When an In atom (bonded to 5 O; 3.77 Å from the defect) at an O vacancy (charge +2; the missing O was bonded to 2 In and 1 Ga; nearest metals In at 2.6 Å, In at 2.6 Å, Zn at 2.8 Å, In at 2.9 Å and Ga at 3.1 Å) in amorphous InGaZnO<sub>4</sub> generated with a cooling rate of 270 K/ps is calculated with LAK on r2SCAN geometries (remark: such values missed their lab check, which had only other elements; a learned potential made the glass), the ¹¹⁵In NMR quadrupolar coupling parameter C_Q is 104 MHz.
We ran r2SCAN with semicore states on an In atom (bonded to 6 O at 2.03 to 2.36 Å) in amorphous In-Ga mixed oxide with a molar In-to-Ga ratio of 1:1 (defect-free, melt-quenched sample 2) (remark: such values missed their lab check, which had only other elements; a learned potential made the glass; the sign means little, as η is near 1) and found that its ¹¹⁵In NMR quadrupolar coupling parameter C_Q is -271 MHz.
When an In atom (bonded to 5 O; 3.29 Å from the defect) at interstitial H (charge +1; as a hydroxyl; nearest metals Ga at 2.3 Å, Zn at 2.4 Å, Ga at 2.5 Å, Ga at 2.9 Å and In at 3.3 Å) in non-crystalline In–Ga–Zn oxide with [In]:[Ga]:[Zn] = 2:1:2 is calculated with r²SCAN (remark: such values missed their lab check, which had only other elements; a learned potential made the glass; includes a lasting rearrangement of the glass), the ¹¹⁵In NMR quadrupolar coupling parameter C_Q is 186 MHz and the η (EFG) is 0.71.
We ran HSE06 on r2SCAN geometries on an In atom (bonded to 6 O; 3.35 Å from the defect) at interstitial H (charge -1; as H on metal; nearest metals Zn at 1.6 Å, Zn at 1.7 Å, In at 3.0 Å, Zn at 3.3 Å and In at 3.4 Å) in amorphous In-Zn mixed oxide with a molar In-to-Zn ratio of 2:1 (remark: such values missed their lab check, which had only other elements; a learned potential made the glass; usually not the lowest form at this charge) and found that its ¹¹⁵In NMR quadrupolar coupling parameter C_Q is 291 MHz.
When an In atom (bonded to 6 O; 3.52 Å from the defect) at interstitial H (charge +1; as a hydroxyl; nearest metals In at 2.4 Å, Zn at 2.5 Å, In at 2.6 Å, Zn at 2.9 Å and In at 3.2 Å) in amorphous In-Zn mixed oxide with a molar In-to-Zn ratio of 5:1 is calculated with LAK on r2SCAN geometries (remark: such values missed their lab check, which had only other elements; a learned potential made the glass), the ¹¹⁵In NMR quadrupolar coupling parameter C_Q is 261 MHz.
We ran HSE06 on r2SCAN geometries on an In atom (with a share of the trapped electrons; neighbours O at 2.11, 2.15, 2.27 and 2.45 Å; nearest metal Ga at 2.71 Å; 1.77 Å from the defect) at an O vacancy holding one H (charge -1; as H on metal; the missing O was bonded to 1 In, 1 Ga and 1 Zn; nearest metals Ga at 1.4 Å, In at 1.8 Å, Zn at 2.2 Å, In at 3.2 Å and Zn at 3.3 Å) in non-crystalline In–Ga–Zn oxide with [In]:[Ga]:[Zn] = 4:2:3 (remark: such values missed their lab check, which had only other elements; a learned potential made the glass; it may ionize in a larger cell; metals trap two of the electrons, and in HSE06 such forms are almost never as stable as charge +1) and found that its ¹¹⁵In NMR quadrupolar coupling parameter C_Q is -416 MHz and its η (EFG) is 0.21.
We ran r²SCAN on an In atom (bonded to 5 O at 2.09 to 2.24 Å) in amorphous In-Ga-Zn oxide (In:Ga:Zn = 3:1:1) (defect-free, quenched sample 2) (remark: such values missed their lab check, which had only other elements; a learned potential made the glass) and found that its ¹¹⁵In NMR quadrupolar coupling parameter C_Q is 265 MHz and its η (EFG) is 0.60.
When an In atom (bonded to 4 O; to 5 O without the defect; 2.28 Å from the defect) at an O vacancy (charge 0; the missing O was bonded to 2 In and 2 Zn; nearest metals In at 1.6 Å, Zn at 1.8 Å, Zn at 2.1 Å, In at 2.3 Å and Ga at 3.7 Å) in non-crystalline In–Ga–Zn oxide with [In]:[Ga]:[Zn] = 5:1:6 is calculated with HSE06 on r2SCAN geometries (remark: such values missed their lab check, which had only other elements; a learned potential made the glass), the ¹¹⁵In NMR quadrupolar coupling parameter C_Q is 235 MHz.
When an In atom (bonded to 6 O at 2.10 to 2.31 Å) in amorphous In-Ga mixed oxide with a molar In-to-Ga ratio of 3:1 (defect-free, melt-quenched sample 1) is calculated with r²SCAN (remark: such values missed their lab check, which had only other elements; a learned potential made the glass), the ¹¹⁵In NMR quadrupolar coupling parameter C_Q is -174 MHz and the η (EFG) is 0.69.
We ran r²SCAN on an In atom (bonded to 6 O; 3.76 Å from the defect) at an O vacancy holding one H (charge +1; as H on metal; the missing O was bonded to 4 In; nearest metals In at 1.9 Å, In at 2.2 Å, In at 2.3 Å, In at 2.5 Å and In at 3.7 Å) in In<sub>2</sub>O<sub>3</sub> with an amorphous structure (remark: such values missed their lab check, which had only other elements; a learned potential made the glass) and found that its ¹¹⁵In NMR quadrupolar coupling parameter C_Q is 151 MHz and its η (EFG) is 0.20.
We ran HSE06 on r2SCAN geometries on an In atom (bonded to 6 O; 3.76 Å from the defect) at an O vacancy (charge 0; the missing O was bonded to 1 In, 2 Ga and 1 Zn; nearest metals Ga at 1.6 Å, In at 1.7 Å, Ga at 2.5 Å, Zn at 2.6 Å and In at 3.8 Å) in non-crystalline In–Ga–Zn oxide with [In]:[Ga]:[Zn] = 1:2:1 (remark: such values missed their lab check, which had only other elements; a learned potential made the glass) and found that its ¹¹⁵In NMR quadrupolar coupling parameter C_Q is -418 MHz.
We ran HSE06 on r2SCAN geometries on an In atom (bonded to 6 O and 1 H; to 6 O without the defect; 2.11 Å from the defect) at interstitial H (charge -1; as H on metal; nearest metals Zn at 1.8 Å, In at 2.0 Å, In at 2.1 Å, Zn at 3.2 Å and In at 3.3 Å) in amorphous In-Ga-Zn oxide (In:Ga:Zn = 10:1:1) (remark: such values missed their lab check, which had only other elements; a learned potential made the glass; usually not the lowest form at this charge) and found that its ¹¹⁵In NMR quadrupolar coupling parameter C_Q is -253 MHz.
We ran HSE06 on r2SCAN geometries on an In atom (with a share of the trapped electrons; neighbours O at 2.15, 2.21, 2.21 and 2.56 Å; nearest metal Ga at 2.59 Å; 3.85 Å from the defect) at an O vacancy holding one H (charge -1; as H on metal; the missing O was bonded to 3 Ga; nearest metals Ga at 1.8 Å, Ga at 1.9 Å, Ga at 2.2 Å, Ga at 3.3 Å and Ga at 3.9 Å) in amorphous In-Ga oxide (In:Ga = 1:5) (remark: such values missed their lab check, which had only other elements; a learned potential made the glass; metals trap two of the electrons, and in HSE06 such forms are almost never as stable as charge +1; the sign means little, as η is near 1) and found that its ¹¹⁵In NMR quadrupolar coupling parameter C_Q is 442 MHz and its η (EFG) is 0.93.
When an In atom (bonded to 6 O; 3.89 Å from the defect) at an O vacancy holding two H (charge 0; as two H on metals; the missing O was bonded to 2 In and 1 Zn; nearest metals In at 2.1 Å, In at 2.1 Å, Zn at 2.2 Å, In at 3.2 Å and Zn at 3.2 Å) in non-crystalline In–Ga–Zn oxide with [In]:[Ga]:[Zn] = 5:1:3 is calculated with HSE06 on r2SCAN geometries (remark: such values missed their lab check, which had only other elements; a learned potential made the glass), the ¹¹⁵In NMR quadrupolar coupling parameter C_Q is 169 MHz.
When an In atom (bonded to 6 O; 3.09 Å from the defect) at interstitial H (charge -1; as H on metal; nearest metals Zn at 1.6 Å, Zn at 1.9 Å, Zn at 2.1 Å, Zn at 2.3 Å and Zn at 3.0 Å) in non-crystalline In–Ga–Zn oxide with [In]:[Ga]:[Zn] = 2:1:3 is calculated with r²SCAN (remark: such values missed their lab check, which had only other elements; a learned potential made the glass; usually not the lowest form at this charge), the ¹¹⁵In NMR quadrupolar coupling parameter C_Q is -143 MHz and the η (EFG) is 0.64.
We ran LAK on r2SCAN geometries on an In atom (with a share of the trapped electrons; neighbours O at 2.11, 2.14, 2.28 and 2.57 Å; nearest metal In at 2.87 Å; 2.08 Å from the defect) at an O vacancy (charge 0; the missing O was bonded to 2 In and 2 Ga; nearest metals In at 2.1 Å, In at 2.1 Å, Ga at 2.1 Å, Ga at 2.4 Å and In at 3.5 Å) in non-crystalline In–Ga–Zn oxide with [In]:[Ga]:[Zn] = 3:2:1 (remark: such values missed their lab check, which had only other elements; a learned potential made the glass) and found that its ¹¹⁵In NMR quadrupolar coupling parameter C_Q is -360 MHz and its η (EFG) is 0.16.